Simulation summary

At the PBEsol on HSE06 geometries level, the O-Hf pair (Oᵢ–Hf_La) in hexagonal La₂O₃ (charge +2, spin 1/2, about C1 symmetry, nucleus: La with 8 O at 2.34 to 3.03 Å, 2.77 Å from the atom with the most spin) (remark: the isotropic part lacks core polarization) shows an isotropic ¹³⁹La hyperfine coupling a of -12.3 MHz and an axial ¹³⁹La hyperfine coupling b (A∥ = a + 2b) of -0.81 MHz.